| formula | symmetry | system | functional | remark | result |
|---|---|---|---|---|---|
| diamond (C) | - | substitutional silver atom, total magnetic moment 1 μB for q = +2 and 2 μB for q = +1 | HISS | the spin is unsure; such values missed their lab check | emission linewidth at 0 K for electron capture by the +2 charge state 0.18 eV |
| low-density a-InGaZnO4 (ρ = 4.75 g/cm³) | - | Zn atom (bonded to 3 O; to 5 O without the defect; 2.73 Å from the defect) at an O vacancy holding one H (charge -1; as H on metal; the missing O was bonded to 2 In, 1 Ga and 1 Zn; nearest metals In at 1.7 Å, Ga at 2.0 Å, In at 2.4 Å, Zn at 2.7 Å and Zn at 3.4 Å) | HSE06 on r²SCAN geometries | such values missed their lab check; a learned potential made the glass; it may ionize in a larger cell; metals trap two of the electrons, and in HSE06 such forms are almost never as stable as charge +1; the sign means little, as η is near 1 | ⁶⁷Zn C_Q -47.1 MHz |
| 8-formula-unit perovskite SrZrO3 cell containing 2 Bi in place of Sr and 1 vacant Sr site | - | cell relaxed to zero stress, most favorable configuration found, in space group Pm, pseudocubic coordinate system with a ≤ b ≤ c | DFT (PBEsol) | not checked against measurements | unit-cell dimension a 4.076 Å; b-axis lattice constant 4.077 Å; cell length c 4.102 Å; V/Z 68.16 Å^3; mean angle subtended at a shared anion by adjacent octahedral cations 154.0 deg; max. cell-angle deviation from 90° 0.3 deg |
| vitreous TiSi2O6 | - | one CO molecule, at rest in the lowest-energy site of one cell, centered 2.92 Å from the nearest atom of the pristine glass, shortest contact C–Ti 2.50 Å | r²SCAN+rVV10 | a learned potential made the glass; bonds of the glass change | highest harmonic frequency from the guest-only partial Hessian 2220 cm-1; 2nd highest harmonic frequency from the guest-only partial Hessian 300 cm-1; 3rd highest harmonic frequency of the guest (host atoms fixed) 240 cm-1; 4th highest harmonic vibrational wavenumber of the guest in the rigid glass 130 cm-1; 5th highest harmonic vibrational wavenumber of the guest in the rigid glass 100 cm-1; 6th highest harmonic vibrational wavenumber of the guest in the rigid glass 60 cm-1 |
| Si | Fd-3m | Ni interstitial at the perfect 60° dislocation, Burgers vector 1/2⟨110⟩, line along ⟨110⟩, glide plane (111), core structure: glide set, with a 5/7 ring and its core atoms paired along the line, one defect per 15.4 Å of line | dielectric-dependent r²SCAN hybrid on r²SCAN geometries | the same calculation in r2SCAN missed its lab check | defect–dislocation interaction energy at defect charge q = 0, with attraction counted as positive 0.45 eV |
| reaction Al(CH3)2Cl* → Al(CH3)2* + Cl* on Al-terminated θ-CuAl2(001) precovered with 2.2 Me-amd per nm² | - | 1.83 nm² cell, Me-amd: N,N'-dimethylacetamidinate | rev-vdW-DF2 | this method missed its lab check on clean surfaces' barriers; the layer rearranges into a lower form than its reference; the layer has a lower arrangement that the search missed; counts from the reactant's rearranged layer; the top may be too high, as its layer is in a higher form than the reactant's | activation energy from the adsorbed reactant 0.43 eV |
| diffusion of the Cu vacancy along the coincidence interface of Al-terminated θ-CuAl2(001) with N-terminated WC-type TaN(0001) | - | 3:15 coincidence cell, rotation angle 15°, TaN strained by 0.1% and -3.7% | RPBE | the same calculation in r2SCAN missed its lab check; an idealized interface; may depend on the cell's width | migration energy along [010] 0.80 eV; migration energy along [-100] 0.80 eV; minimum migration barrier over directions, relative to the bulk value 0.14 eV; migration barrier in the easiest direction minus the bulk's, plus the segregation energy -0.41 eV |
| non-crystalline In–Ga–Zn oxide with [In]:[Ga]:[Zn] = 3:1:1 | - | O atom (bonded to 2 In, 1 Ga and 1 Zn at 1.87 to 2.45 Å), defect-free, melt-quenched sample 8 | HSE06 on r²SCAN geometries | such values missed their lab check; a learned potential made the glass | oxygen-17 quadrupolar coupling C_Q -4.33 MHz |
| A-type La2O3 | - | hafnium substitutional on lanthanum adjacent to a native oxygen interstitial, charge +2, spin 1/2, about C1 symmetry, nucleus: La with 7 O at 2.35 to 2.75 Å, 2.75 Å from the atom with the most spin | HSE06 hybrid DFT | - | atomic spin population (Voronoi partitioning) -0.009 electrons; PAW-sphere p spin population of the atom -0.001 electrons; Nd↑ − Nd↓ in the atom's PAW sphere -0.004 electrons; f-electron spin density integrated over the atomic PAW sphere -0.001 electrons |
| baddeleyite-type HfO2 | - | fluorine substitutional on oxygen adjacent to a zirconium substitutional on hafnium, charge -1, on the O site with 3 Hf at 2.04 to 2.14 Å, atom: F with 2 Hf at 2.15 to 2.24 Å, 1 Zr at 2.26 Å and 6 O at 2.46 to 2.78 Å, part of the defect | r2SCAN meta-GGA | - | ground-state q_Bader(F) -0.80 e |
| reaction Ni(dmap)2* → Ni(CH3N(CH3)CH2C(CH3)O)(dmap)* + H* on Al/Ni-terminated NiAl(110) precovered with 4.9 Al(CH3) per nm² | - | 1.64 nm² cell, dmap: 1-dimethylamino-2-propoxide | RPBE//rev-vdW-DF2 | the barrier may be too high, as the path starts above the reactants' lowest state; the clean surface's cell may differ in width; the top lies below the separated reactants or products | transition-state energy relative to that on the clean surface, both referenced to the gas phase 1.41 eV |
| non-crystalline In–Ga–Zn oxide with [In]:[Ga]:[Zn] = 4:2:3 | - | O atom (bonded to 2 Ga and 1 Zn; 3.30 Å from the defect) at an O vacancy holding one H (charge -1; as H on metal; the missing O was bonded to 1 In, 1 Ga and 1 Zn; nearest metals Ga at 1.8 Å, Zn at 2.5 Å, In at 2.6 Å, Zn at 3.0 Å and In at 3.5 Å) | r2SCAN meta-GGA | such values missed their lab check; a learned potential made the glass; it may ionize in a larger cell; metals trap two of the electrons, and in HSE06 such forms are almost never as stable as charge +1 | oxygen-17 quadrupolar coupling C_Q 4.49 MHz; electric field gradient asymmetry parameter 0.37 |
| Si0.5Ge0.5(100)-(2×1), with one H on each dimer atom | - | etch step H2O2(g) → H2O (near the surface, with no covalent bond to it) + O (on the site's neighbour Si and a further Ge), with the surface's Si-Ge parted (the first reaction of H2O2 near the Si-Si back bond of (*Ge)(*GeH)(*Si)SiH), near the site: one Si that starts bonded to Si at 2.36, Si at 2.36, Si at 2.39 and Ge at 2.41 Å, 1.22 nm² cell | rev-vdW-DF2//r²SCAN+rVV10 | not checked against measurements; one random arrangement of the alloy | energy change on adsorption of the intact reactant (negative if bound) -0.28 eV; energy change on forming the product from the separated reactants -3.94 eV |
| gaseous AlMe2(NHMe) | - | name: dimethyl(methylamido)aluminium | G0W0@ωB97X-D3(BJ)//ωB97X-D3(BJ) | - | BE of occupied level 1 (levels counted from the highest, degeneracies grouped) 9.0 eV |
| rutile GeO2 | P42/mnm | aluminum substitutional on germanium adjacent to a silicon substitutional on germanium, charge 0, spin 1/2, about Cs symmetry, nucleus: Si with 6 O at 1.75 to 1.94 Å, part of the defect, 1.94 Å from the atom with the most spin | PBEsol on HSE06 geometries | the isotropic part lacks core polarization | ²⁹Si isotropic hyperfine coupling constant 11.5 MHz; b(²⁹Si) (A∥ = a + 2b) -0.10 MHz |
| S-segregated Ru(0001)/wz-AlN(000-1) coincidence interface, N-terminated | - | 1 solute per 0.76 nm², 4:3 surface unit cell match, twist angle 30°, AlN strain 0.5% and 0.5% | RPBE | the same calculation in r2SCAN missed its lab check; an idealized interface, with no sites tried inside the AlN; includes a transfer of charge that parted faces wouldn't have | change in ideal work of separation per segregant atom, Rice-Wang thermodynamic model, segregant on the AlN fracture surface (negative if embrittling) -1.23 eV |
| SrTiO3-based perovskite alloy with 1 Ba on the Sr sublattice and 1 Hf on the Ti sublattice per 8 formula units | - | one quasi-random cell, stress-free, space group R3 | r²SCAN+rVV10 | not checked against measurements | average bond length dav of Hf 2.048 Å; shortest Hf bond length 2.041 Å; ECN of Hf 6; Δr_max(Hf) from the ideal site 0.03 Å; Δr_max(O) from the ideal site 0.26 Å |
| zinc-blende SiC | - | boron substitutional on silicon adjacent to a silicon monovacancy, 3C polytype, charge -1, spin 1, about Cs symmetry, nucleus: Si with 4 C at 1.84 to 1.90 Å, 3.73 Å from the atom with the most spin, mean of 2 alike | DD-PBE0 on HSE06 geometries | the ground state is unsure; may be spin-contaminated; the isotropic part lacks core polarization | ²⁹Si isotropic hyperfine coupling constant 13.3 MHz; b(²⁹Si) (A∥ = a + 2b) 0.35 MHz |
| amorphous In-Ga mixed oxide with a molar In-to-Ga ratio of 1:5 | - | O atom (neighbours Ga at 1.88 Å (which has 4 O), Ga at 1.91 Å (5 O), Ga at 2.07 Å (5 O)), pristine structure from quench run 3, 1 eV line broadening, absolute energy scale set by the measured peak of ZnO | r²SCAN with a full core hole | such values missed their lab check; a learned potential made the glass | E_onset (O K-edge, σ = 0.25 Mb) 532.40 eV; center of gravity of the O K-edge absorption from 528 to 548 eV 538.54 eV; energy of the 1st of 3 peaks in the oxygen K-edge X-ray absorption spectrum 534.4 eV; hν at the 2nd of 3 O K-edge absorption maxima 540.1 eV; O K-edge photoabsorption peak location (no. 3 of 3) 545.1 eV |
| cubic Y2O3 | Ia-3 | Zr on Y's site next to a vacancy of O, charge 0, spin 1/2, on the Y site with 6 O at a mean 2.28 Å, about C1 symmetry, nucleus: Y with 5 O at 2.22 to 2.35 Å, 3.76 Å from the atom with the most spin | r²SCAN on HSE06 geometries | - | atomic spin population (Voronoi partitioning) 0.042 electrons |
| gaseous Mn(EtCp)2 | - | name: bis(ethylcyclopentadienyl)manganese | binary-encounter-Bethe (BEB) theory on G0W0 levels//ωB97X-D3(BJ) | not checked against measurements; a ground state's spin is unsure | electron-impact total ionization cross section (TICS) at 8 eV 0.337 Å²; electron-impact total ionization cross section (TICS) at 10 eV 1.68 Å²; electron-impact total ionization cross section (TICS) at 12 eV 3.36 Å²; electron-impact total ionization cross section (TICS) at 15 eV 7.74 Å²; electron-impact total ionization cross section (TICS) at 20 eV 16.4 Å²; electron-impact total ionization cross section (TICS) at 30 eV 28.9 Å² |
| reaction Ir(CH2CHCHCH2)(Cp)* + O* → Ir(CH2CHCHCH2)* + cyclo[CH(O)CHCHCHCH]* on Ir(211) | - | - | harmonic transition-state theory on optB88-vdW//rev-vdW-DF2 | the same calculation in rev-vdW-DF2 missed its lab check on barriers; the path may rise further; only an estimate, as no saddle converged | 300 °C reverse rate constant per site at unit coverages, log10(k/s⁻¹) -14.1 |
| second intermediate in the aqueous cleavage of the Si-O bond of Si(CH2OH)(OH)2-OSiH3 (a cluster model of a low-k film or a silane's monolayer) by H3PO4 | - | 3 further explicit waters, etchant at 1 mol/L, associative path; at this point: adduct | ωB97M-V/SMD//B3LYP-D4 | - | Wiberg bond order between the central Si and the leaving O 0.34; q_IAO(central Si) 1.75 e; leaving-oxygen IAO charge -0.85 e |
| Si substituting for Ir at the coincidence interface of IrAl(110) with Ta-terminated WC-type TaN(0001) | - | one solute atom per 1.14 nm², matched at 9:16 surface cells, rotated by 5.9°, TaN strained by -0.4% and -4.2% | RPBE | the same calculation in r2SCAN missed its lab check; an idealized interface, with no sites tried inside the TaN; the conductor would break within itself first | change in ideal work of separation per segregant atom, Rice-Wang thermodynamic model, segregant on the IrAl fracture surface (negative if embrittling) -0.39 eV |
| orthorhombic PbZrO3 | - | platinum interstitial defect, growth conditions chosen to minimise the dopant's formation energy, Pt chemical potential 0 eV referenced to the element | r²SCAN with HSE06 band edges | a lower state may be missing; not checked against measurements | charge-state +4 formation energy (EF at the VB maximum) -3.38 eV; charge-state +3 formation energy (EF at the VB maximum) -2.44 eV; charge-state +2 formation energy (EF at the VB maximum) -1.34 eV; charge-state +1 formation energy (EF at the VB maximum) 0.90 eV; charge-state 0 formation energy (EF at the VB maximum) 2.51 eV; charge-state -1 formation energy (EF at the VB maximum) 6.18 eV |
| GaSb (F-43m) with 6.25% of the Sb atoms replaced by S (1.1×10²¹ cm⁻³) | - | periodically arranged neutral impurities, cell dimensions from r2SCAN+rVV10 for the undoped crystal, no spin-orbit interaction | HSE06 on r²SCAN geometries | this method missed its lab check | computed band gap change of the undoped host at the same electron concentration in a jellium background -0.010 eV |
| aqueous conversion of [Bi(C2H3O2)(OH)(H2O)4]⁺ (pentagonal pyramidal, singlet, ligand bound by 1 carboxyl O) to [Bi(C2H3O2)(OH)(H2O)3]⁺ (pentagonal pyramidal, singlet, ligand bound by 2 carboxyl O) | - | balanced by liquid water; ligand, in any protonation state: acetate | ωB97M-V/SMD//B3LYP-D4 with 12 explicit outer waters and a learned potential's vibrations | not checked against measurements; unsure by about 10 kJ/mol | standard Gibbs energy change (ΔG°, 25 °C) 5.0 kJ mol⁻¹ |
| Pca2_1 Hf0.5Zr0.5O2(111) ferroelectric capacitor with Rh(111) electrodes under short-circuit boundary conditions | - | 6 cation planes thick, ordered alloy, fcc Rh strained to fit the film, abrupt single-domain model, polarization counted from cubic fluorite, with 1/2 F added for each outermost cation at its top interface, polarized toward the top interface | LDA on r²SCAN+rVV10 geometries | not checked against measurements; rough, as the potential in the film isn't linear; the film became distorted at an interface | Φn(top interface) − Φn(stoichiometric top interface) 0.31 eV |
| single S atom inserted into amorphous Ru50Ta50 | - | mean over sampled cells, zero-point vibrations neglected | r2SCAN meta-GGA | not checked against measurements; the chain of hops may not join up in DFT; for H in metallic glasses such barriers are mostly above the measured ones; a learned potential made the glass | activation energy Qp for permeation from gaseous triplet S2 on a per-atom basis 0.48 eV; diffusion activation energy 2.40 eV |
| clean α-Al2O3(0001) surface | - | band of the antisymmetric Si-C stretch of CH3 bonded to Si (mixed with the rock of CH3 bonded to Si; 2 modes per cell) at the reacting site after the step SiMe3(NMe2) → SiMe3* + NMe2*, 1.4 nm² surface cell | rev-vdW-DF2 | not checked against measurements; other bonds also changed, which the equation doesn't show; the product may have lower forms | infrared band strength per cell for out-of-plane polarisation 32 km/mol |
| amorphous Ga-Zn mixed oxide with a molar Ga-to-Zn ratio of 5:1 | - | O atom (bonded to 2 Ga and 1 Zn at 1.80 to 1.98 Å), defect-free, melt-quenched sample 5 | r2SCAN meta-GGA | such values missed their lab check; a learned potential made the glass | oxygen-17 quadrupolar coupling C_Q -5.31 MHz; electric field gradient asymmetry parameter 0.81 |
| short-circuited Ru(0001)/Pca2_1-Hf0.5Zr0.5O2(111)/Ru(0001) heterostructure | - | 6 cation planes thick, ordered alloy, hcp Ru strained to fit the film, abrupt single-domain model, polarization counted from cubic fluorite, with In in place of all the outermost cations and 1/2 O removed for each outermost cation at its top interface, polarized toward the top interface | PBEsol with a finer k-mesh on r²SCAN+rVV10 geometries | the same calculation in HSE06 missed its lab check | Schottky barrier for electrons ΦBn (P away from the contact) 1.62 eV; conduction-band offset from the electrode Fermi level (P toward the interface) 2.57 eV; Schottky barrier for holes ΦBp (P away from the contact) 2.38 eV; hole SBH at the interface on the head side of the polarization vector 1.42 eV |